First-principles data

compound	symmetry	system	theory	remark	result
vanadium metal	Im-3m	O–vacancy complex, O coordinated by 5 V, vacancy formation energy included, O referenced to gas-phase O2	r2SCAN meta-GGA	not checked against measurements; run without spin, though r2SCAN would give the crystal moments	E_sol (no ZPE) -2.57 eV; solution energy E_sol including zero-point energy -2.52 eV
amorphous InGaZnO4 of low density (4.75 g/cm³)	-	O atom (bonded to 2 In, 1 Ga and 1 Zn; 1.93 Å from the defect) at interstitial H (charge -1; as a hydroxyl; nearest metals Zn at 2.3 Å, In at 2.6 Å, In at 2.7 Å, In at 2.8 Å and Ga at 2.9 Å)	HSE06 on r2SCAN geometries	such values missed their lab check; a learned potential made the glass; metals trap two of the electrons, and in HSE06 such forms are almost never as stable as charge +1; includes a lasting rearrangement of the glass	nuclear quadrupole coupling constant C_Q of ¹⁷O 2.83 MHz
gaseous NI3	-	name: nitrogen triiodide	binary-encounter-Bethe (BEB) theory on Hartree-Fock orbitals with an ωB97M-V threshold	not checked against measurements	total ionization cross section at an incident electron energy of 10 eV 0.330 Å²; total ionization cross section at an incident electron energy of 12 eV 2.06 Å²; total ionization cross section at an incident electron energy of 15 eV 5.03 Å²; total ionization cross section at an incident electron energy of 20 eV 9.32 Å²; total ionization cross section at an incident electron energy of 30 eV 14.1 Å²; total ionization cross section at an incident electron energy of 50 eV 16.9 Å²
β-trisilicon tetranitride	P63/m	C-vacancy pair (C_Si–V_Si), charge 0, spin 1, about C1 symmetry, nucleus: N with 1 N at 1.37 Å and 2 Si at 1.84 to 1.85 Å, 3.12 Å from the atom with the most spin	HSE06 hybrid DFT	the ground state is unsure	isotropic ¹⁴N hfcc 18.8 MHz; b(¹⁴N) in A∥ = a + 2b 12.8 MHz; ¹⁴N NQCC 3.66 MHz; asymmetry parameter η 0.24; spin-up minus spin-down electron count in the atom's Voronoi cell 0.465 electrons; s-orbital spin population in the atom's PAW sphere 0.018 electrons
a single Au adatom on bare GaN(10-10)	-	unreacted with the surface	HSE06+D3(BJ)//r2SCAN+rVV10	the same calculation in r2SCAN+rVV10 missed its lab check	energy gain on adsorption of an isolated atom, E(slab) + E(free atom) − E(adatom/slab) 2.00 eV
B2 AlIr	-	-	RPBE	-	ΔV/V relative to rev-vdW-DF2, relaxed cells 2.5 %
Ta2C	P-3m1	Co migration by the vacancy mechanism, on Ta's site, paired with a vacancy of Ta	RPBE on r2SCAN geometries	not checked against measurements; activation energies built on it missed their lab check	migration barrier within the (001) plane 2.91 eV; Em (3D), upper bound 4.45 eV; highest transition-state energy among the impurity hops, referenced to the ground-state impurity–vacancy complex 2.15 eV
aqueous oxidation of the Si-H bond of Si(OSiH3)(SiH3)2-H (a cluster model of silicon's native oxide) by HO2⁻	-	explicit solvation by 3 extra waters, 1 molar etchant, oxidation in more than one elementary step	ωB97M-V/C-PCM//B3LYP-D4	this method missed its lab check; probably too high, as this functional overestimates saddles with a long O-O bond	free energy of the second transition state (formation of the H-O bond with cleavage of the Si-H and O-O bonds) with respect to the isolated reactants at 25 °C 48.2 kJ mol⁻¹
Zn–Te pair (neutral atoms, isolated)	-	lowest electronic state found, relative to the separated-atom limit	scalar-relativistic ωB97M-V	not checked against measurements	pair interaction energy at an interatomic distance of 0.7 Å 737.3 eV; pair interaction energy at an interatomic distance of 0.8 Å 450.4 eV; pair interaction energy at an interatomic distance of 0.9 Å 273.8 eV; pair interaction energy at an interatomic distance of 1 Å 167.1 eV; pair interaction energy at an interatomic distance of 1.1 Å 103.6 eV; pair interaction energy at an interatomic distance of 1.2 Å 65.44 eV
interstitial H near the interfaces of the HfO2/SiO2 stack on Si(001)	-	depth 6.5 Å in Si at interface 1 (top (001) Si face against SiO2), bonded to 2 Si in charge state +1 and to 1 Si in charge state -1	r2SCAN meta-GGA	one site in one model; a metastable level in HSE06; its depth differs with its charge; the same calculation in HSE06 missed its lab check	E(+1/0) − EV, with EV of Si 0.60 eV
ZnCl adsorbed on Rh(111)	-	-	rev-vdW-DF2	-	net Bader charge of the adsorbate 0.11 e; adsorption-induced work function change at a coverage of one adsorbate per 1.01 nm² 0.82 eV; maximum harmonic vibrational wavenumber of the adsorbate 405 1/cm
aqueous conversion of [Sn(C2H8NO)(OH)(H2O)3]²⁺ (roughly square pyramidal, singlet, ligand bound by 1 alcohol OH, protonated at amine N and coordinated alcohol O) to [Sn(C2H7NO)(H2O)3]²⁺ (square pyramidal, singlet, ligand bound by 1 alcohol OH and 1 amine N, protonated at coordinated alcohol O)	-	balanced by liquid water; ligand, in any protonation state: ethanolamine	r2SCAN-D4/SMD//B3LYP-D4 with no outer waters	not checked against measurements	Gibbs energy change under standard-state conditions at 25 °C 1.7 kJ mol⁻¹
tetragonal tin(II) oxide	-	Bi incorporated on the Sn sublattice (Bi_Sn)	HSE06 hybrid DFT	-	closest bismuth–oxygen distance, charge state +1 2.20 Å; Δr(Bi) from the lattice site, q = +1 0.01 Å
reactant adduct of the vapor-phase abstraction step Zn(C2H5)2 + H → Zn(CH3CH)(C2H5) + H2	-	multiplicity: doublet	ωB97X-D3(BJ)	-	entropy relative to the separated reactants at 298 K and 1 bar -79.6 J/(mol K); zinc–hydrogen interatomic distance for the additional bond joining the reactants 1.55 Å; Zn-H MBO (additional reactant–reactant bond) 0.94; overall charge on the first reactant's atoms by Hirshfeld (stockholder) partitioning 0.19 e; summed atomic spin populations Σρ_spin of the reactant 1 fragment 0.98
cyclo[CCH2CH2CCHCH2CH2CH]* + O* → cyclo[CCCH2CH2CCHCH2CH2]* + OH* on Ir(211)	-	-	rev-vdW-DF2	a much lower path may exist	C-H separation at the saddle point for the dissociating bond 1.35 Å; forming H-O bond distance at the TS 1.31 Å; magnitude of the imaginary vibrational wavenumber at the saddle point, slab kept rigid 1318 1/cm; net Bader charge on the adsorbate in the activated complex -1.03 e; ZPVE correction to the forward barrier height -0.16 eV
O at an interstitial site in amorphous In-Ga-Zn oxide (In:Ga:Zn = 4:1:1 at. ratio)	-	at a site where it rests at charge 0 as a peroxide ion, with O bonded to In at 2.12 Å, Ga at 2.18 Å, and O bonded to Zn at 1.97 Å, In at 2.12 Å	HSE06 hybrid DFT	a learned potential made the glass; not checked against measurements, and a related check on crystals missed; the RPA puts such levels lower in energy; one site in one model; includes a lasting rearrangement of the glass	(0/-2) level's depth below the conduction band minimum 1.10 eV
t-HfO2 (101) slab in vacuum (P42/nmc, 5 cation layers)	-	indexed in a 3.6 × 3.6 × 5.2 Å basis, double-sided HF adsorption, 1 per side per 45 Å² cell	r2SCAN on r2SCAN+rVV10 geometries	not checked against measurements	surface energy σ (mean of both faces, relative to the crystal and free HF at 0 K) 0.46 J m⁻²; E_form from bulk monoclinic P21/c and free molecular HF at 0 K 274.9 meV per cation; energy of the parent bulk crystal relative to the bulk monoclinic (P21/c) phase 147.5 meV per cation; ΔE_ads per HF vs. the bare slab (exothermic if negative) -2.397 eV
splitting of the Si–O bond of SiF3-OB(OH)2 (a molecular model of borosilicate glass) on reaction with HF in water	-	3 added explicit waters, c(etchant) = 1 mol/L, along the associative path	PBE0-D3(BJ)/SMD//B3LYP-D4	this method missed its lab check	activation free energy at 25 °C (largest rise from the reactants or any earlier minimum) 33.2 kJ mol⁻¹; log₁₀(k_TST/s⁻¹) per bond (25 °C, [etchant] = 1 M) 7.0
Si(100)-2×1 surface saturated with H–Si–Si–OH dimers, all oriented the same way within a row	-	Cl atom (in Cl2HSi; bonded to Si; one of 2 alike) of reacted SiHCl3 (split into Cl2H2OSi (with OH from the slab, with no bond to the surface) and Cl (on Si)), adsorbed at an areal density of 0.85/nm²	HSE06 ΔSCF on r2SCAN+rVV10 geometries	its lab check passed, but had no case like this; other products may be lower	Cl 2p3/2 core ionization energy (relative to the vacuum level of the surface with no adsorbate, calibrated using one experimental peak) 204.65 eV
clean Si(001)-2×1, with one As atom in the nearest like top site that isn't bonded to the site	-	reaction SiH3CH3(g) → SiH2CH3* + H* (dissociative adsorption) at the two atoms of one dimer (bare Si and bare Si), 2.36 nm² cell	transition-state theory on rev-vdW-DF2//r2SCAN+rVV10	r2SCAN+rVV10 missed its lab check on barriers	log10 of the surface reaction rate constant in s⁻¹, starting from the adsorbed state, at 800 °C 10.6; log10 of the surface reaction rate constant in s⁻¹, starting from the adsorbed state, at 1000 °C 10.9
gas-phase dissociative ionization e⁻ + Co(allyl)(CO)2 → Co(allyl)(CO)⁺ + CO + 2 e⁻	-	-	B2GP-PLYP-D3(BJ)//ωB97X-D3(BJ)	not checked against measurements; the double hybrid and the other functionals disagree	thermodynamic energy threshold E_thr at 0 K 9.90 eV
indium monoantimonide-I	-	Zn interstitial (Zn_i)	HSE06 hybrid DFT	an unsure finite-size correction; a lower state may be missing; spin-orbit coupling matters here, and is left out; a less sure level; a charge may not be stable; this method missed its lab check	(+2/+1) level relative to the valence band maximum 0.18 eV; (+2/+1) level's depth below the conduction band minimum 0.18 eV
the gas-phase reaction Zn(OEt)2 → ZnH(OEt) + MeCHO	-	-	ωB97M-V//PBE0-D3(BJ)	not checked against measurements	ΔH‡_298K for a single step 142.7 kJ mol⁻¹; ΔG‡ (298 K, 1 bar), one step 145 kJ mol⁻¹; ΔG‡ (500 K, 1 bar), one step 146 kJ mol⁻¹; ΔG‡ (700 K, 1 bar), one step 146 kJ mol⁻¹
reaction Al(C2H5)3* + TiCpCl3* → Al(C2H5)3Cl* + TiCpCl2* on Al-terminated γ-TiAl(110)	-	-	rev-vdW-DF2	this method puts whole depositions too far uphill	reaction energy relative to isolated adsorbed species, without coadsorbate interactions -0.84 eV